| crystal | space group | method | result |
|---|---|---|---|
| monoclinic Ag3(AsF6)Cl2 | C2/m | r²SCAN shifted to the HSE06 gap | n_∞ 1.70; optical permittivity ε_opt 2.90; index of refraction at 589 nm 1.73; zero-frequency electronic birefringence Δn(0) 0.077; refractive-index anisotropy at 589 nm 0.083; V-number 36 |
| triclinic C34H22F4 | P-1 | r²SCAN+rVV10 shifted to the HSE06 gap | n_∞ 1.89; optical permittivity ε_opt 3.58; index of refraction at 589 nm 2.02; zero-frequency electronic birefringence Δn(0) 0.422; refractive-index anisotropy at 589 nm 0.597; V-number 6.2 |
| AcPtPuO6 | P-31c | r²SCAN shifted to the HSE06 gap | n_∞ 2.20; optical permittivity ε_opt 4.84; index of refraction at 589 nm 2.30; zero-frequency electronic birefringence Δn(0) 0.156; refractive-index anisotropy at 589 nm 0.199; energy at which direct absorption first reaches 1 per micrometre 2.67 eV |
| RbNa2Fe3(P2O7)2Cl | C2/c | r²SCAN+U shifted to the HSE06 gap | n_∞ 1.67; optical permittivity ε_opt 2.79; index of refraction at 589 nm 1.69; zero-frequency electronic birefringence Δn(0) 0.031; refractive-index anisotropy at 589 nm 0.033; V-number 55 |
| Ag2Bi2O2SeS | P4mm | r²SCAN shifted to the HSE06 gap | n_∞ 3.08; optical permittivity ε_opt 9.46; index of refraction at 589 nm 3.56; zero-frequency electronic birefringence Δn(0) 0.112; refractive-index anisotropy at 589 nm 0.163; energy at which direct absorption first reaches 1 per micrometre 1.56 eV |
| SrHf(PO4)2 | C2/c | r²SCAN shifted to the HSE06 gap | n_∞ 1.66; optical permittivity ε_opt 2.76; index of refraction at 589 nm 1.68; zero-frequency electronic birefringence Δn(0) 0.035; refractive-index anisotropy at 589 nm 0.038; V-number 64 |
| tetragonal C8H16HgMnN12S8 | I-4 | r²SCAN+rVV10 shifted to the HSE06 gap | n_∞ 1.88; optical permittivity ε_opt 3.54; index of refraction at 589 nm 1.94; zero-frequency electronic birefringence Δn(0) 0.177; refractive-index anisotropy at 589 nm 0.194; V-number 23 |
| monoclinic C7H10N2O6 | C2/c | r²SCAN+rVV10 shifted to the HSE06 gap | n_∞ 1.65; optical permittivity ε_opt 2.71; index of refraction at 589 nm 1.66; zero-frequency electronic birefringence Δn(0) 0.132; refractive-index anisotropy at 589 nm 0.141; V-number 54 |
| orthorhombic Sr4Sb2S | Cmce | r²SCAN+rVV10 shifted to the HSE06 gap | n_∞ 2.74; optical permittivity ε_opt 7.53; index of refraction at 589 nm 3.86; zero-frequency electronic birefringence Δn(0) 0.150; refractive-index anisotropy at 589 nm 0.721; energy at which direct absorption first reaches 1 per micrometre 1.81 eV |
| rhombohedral Ba2NiTcO6 (barium nickel technetium oxide) | R-3m | r²SCAN+U shifted to the HSE06 gap | n_∞ 2.80; optical permittivity ε_opt 7.84; index of refraction at 589 nm 1.92; zero-frequency electronic birefringence Δn(0) 0.211; refractive-index anisotropy at 589 nm 0.226; energy at which direct absorption first reaches 1 per micrometre 1.38 eV |
| monoclinic MgSnGe2O6 | C2/c | r²SCAN shifted to the HSE06 gap | n_∞ 1.89; optical permittivity ε_opt 3.56; index of refraction at 589 nm 1.95; zero-frequency electronic birefringence Δn(0) 0.071; refractive-index anisotropy at 589 nm 0.076; V-number 17 |
| monoclinic C2H7N3S | P2_1/c | r²SCAN+rVV10 shifted to the HSE06 gap | n_∞ 1.78; optical permittivity ε_opt 3.15; index of refraction at 589 nm 1.81; zero-frequency electronic birefringence Δn(0) 0.233; refractive-index anisotropy at 589 nm 0.259; V-number 29 |
| trigonal Cs3Li2CeBr8 (cesium lithium cerium bromide) | P-3m1 | r²SCAN+U shifted to the HSE06 gap | n_∞ 1.62; optical permittivity ε_opt 2.62; index of refraction at 589 nm 1.64; zero-frequency electronic birefringence Δn(0) 0.018; refractive-index anisotropy at 589 nm 0.019; V-number 44 |
| rhombohedral ZnSnF6 (zinc tin fluoride) | R-3 | r²SCAN shifted to the HSE06 gap | n_∞ 1.47; optical permittivity ε_opt 2.15; index of refraction at 589 nm 1.48; zero-frequency electronic birefringence Δn(0) 0.002; refractive-index anisotropy at 589 nm 0.002; V-number 80 |
| orthorhombic BiCdS2Cl | Pnma | r²SCAN shifted to the HSE06 gap+SOC | n_∞ 2.77; optical permittivity ε_opt 7.65; index of refraction at 589 nm 3.13; zero-frequency electronic birefringence Δn(0) 0.270; refractive-index anisotropy at 589 nm 0.464; energy at which direct absorption first reaches 1 per micrometre 2.41 eV |
| orthorhombic KBaPS4 | Pnma | r²SCAN+rVV10 shifted to the HSE06 gap | n_∞ 2.04; optical permittivity ε_opt 4.17; index of refraction at 589 nm 2.11; zero-frequency electronic birefringence Δn(0) 0.020; refractive-index anisotropy at 589 nm 0.028; V-number 22 |
| La4CoO8 | C2/c | r²SCAN+U shifted to the HSE06 gap | n_∞ 2.24; optical permittivity ε_opt 5.01; index of refraction at 589 nm 2.35; zero-frequency electronic birefringence Δn(0) 0.066; refractive-index anisotropy at 589 nm 0.084; energy at which direct absorption first reaches 1 per micrometre 2.91 eV |
| monoclinic BaEr2Si3O10 | P2_1/m | r²SCAN shifted to the HSE06 gap | n_∞ 1.71; optical permittivity ε_opt 2.94; index of refraction at 589 nm 1.73; zero-frequency electronic birefringence Δn(0) 0.021; refractive-index anisotropy at 589 nm 0.022; V-number 66 |
| Li2Mn3O7 | P-1 | r²SCAN+U shifted to the HSE06 gap | n_∞ 2.26; optical permittivity ε_opt 5.11; index of refraction at 589 nm 2.36; zero-frequency electronic birefringence Δn(0) 0.303; refractive-index anisotropy at 589 nm 0.348; V-number 16 |
| tetragonal Fe2CrO4 (iron chromium oxide) | P4_1 | r²SCAN+U shifted to the HSE06 gap | n_∞ 2.29; optical permittivity ε_opt 5.22; index of refraction at 589 nm 2.45; zero-frequency electronic birefringence Δn(0) 0.011; refractive-index anisotropy at 589 nm 0.009; energy at which direct absorption first reaches 1 per micrometre 2.84 eV |
| MnCr2S4 | C2/m | r²SCAN shifted to the HSE06 gap | n_∞ 2.98; optical permittivity ε_opt 8.87; index of refraction at 589 nm 3.53; zero-frequency electronic birefringence Δn(0) 0.143; refractive-index anisotropy at 589 nm 0.382; energy at which direct absorption first reaches 1 per micrometre 2.20 eV |
| monoclinic Ca6AsP2N | P2_1/c | r²SCAN shifted to the HSE06 gap | n_∞ 2.68; optical permittivity ε_opt 7.18; index of refraction at 589 nm 3.28; zero-frequency electronic birefringence Δn(0) 0.063; refractive-index anisotropy at 589 nm 0.241; energy at which direct absorption first reaches 1 per micrometre 2.03 eV |
| PmCl2F | R3m | r²SCAN+rVV10 shifted to the HSE06 gap | n_∞ 1.78; optical permittivity ε_opt 3.18; index of refraction at 589 nm 1.81; zero-frequency electronic birefringence Δn(0) 0.053; refractive-index anisotropy at 589 nm 0.055; V-number 44 |
| rhombohedral Cs3Y3PuS8 (cesium yttrium plutonium sulfide) | R-3m | r²SCAN+rVV10 shifted to the HSE06 gap | n_∞ 2.14; optical permittivity ε_opt 4.57; index of refraction at 589 nm 2.32; zero-frequency electronic birefringence Δn(0) 0.151; refractive-index anisotropy at 589 nm 0.303; energy at which direct absorption first reaches 1 per micrometre 2.17 eV |
| monoclinic Cs2LaPu3O12 (cesium lanthanum plutonium oxide) | C2/m | r²SCAN shifted to the HSE06 gap | n_∞ 2.08; optical permittivity ε_opt 4.31; index of refraction at 589 nm 2.18; zero-frequency electronic birefringence Δn(0) 0.079; refractive-index anisotropy at 589 nm 0.124; energy at which direct absorption first reaches 1 per micrometre 2.72 eV |
| Rb2TaSBr5 | I4mm | r²SCAN+rVV10 shifted to the HSE06 gap | n_∞ 2.03; optical permittivity ε_opt 4.11; index of refraction at 589 nm 2.13; zero-frequency electronic birefringence Δn(0) 0.082; refractive-index anisotropy at 589 nm 0.095; energy at which direct absorption first reaches 1 per micrometre 3.22 eV |
| orthorhombic CaY2H8 (calcium yttrium hydride) | Immm | r²SCAN shifted to the HSE06 gap | n_∞ 2.62; optical permittivity ε_opt 6.84; index of refraction at 589 nm 3.01; zero-frequency electronic birefringence Δn(0) 0.188; refractive-index anisotropy at 589 nm 0.441; energy at which direct absorption first reaches 1 per micrometre 2.36 eV |
| monoclinic GdV2O4 (gadolinium vanadium oxide) | C2 | r²SCAN+U shifted to the HSE06 gap | n_∞ 2.61; optical permittivity ε_opt 6.83; zero-frequency electronic birefringence Δn(0) 0.729; refractive-index anisotropy at 589 nm 1.793; energy at which direct absorption first reaches 1 per micrometre 1.49 eV; theoretical optical absorption onset relative to E_g 0.00 eV |
| triclinic La(H2PO2)3·H2O | P-1 | r²SCAN+rVV10 shifted to the HSE06 gap | n_∞ 1.63; optical permittivity ε_opt 2.67; index of refraction at 589 nm 1.65; zero-frequency electronic birefringence Δn(0) 0.031; refractive-index anisotropy at 589 nm 0.032; V-number 57 |
| Li5PaS5 | C2/m | r²SCAN shifted to the HSE06 gap | n_∞ 2.22; optical permittivity ε_opt 4.92; index of refraction at 589 nm 2.37; zero-frequency electronic birefringence Δn(0) 0.027; refractive-index anisotropy at 589 nm 0.050; V-number 9.2 |
| C4H3N2O3PZn | P21/c | r²SCAN+rVV10 shifted to the HSE06 gap | n_∞ 1.77; optical permittivity ε_opt 3.13; index of refraction at 589 nm 1.81; zero-frequency electronic birefringence Δn(0) 0.212; refractive-index anisotropy at 589 nm 0.238; V-number 29 |
| orthorhombic NaSrPaO4 (sodium strontium protactinium oxide) | Imma | r²SCAN shifted to the HSE06 gap | n_∞ 1.74; optical permittivity ε_opt 3.04; index of refraction at 589 nm 1.77; zero-frequency electronic birefringence Δn(0) 0.109; refractive-index anisotropy at 589 nm 0.115; V-number 41 |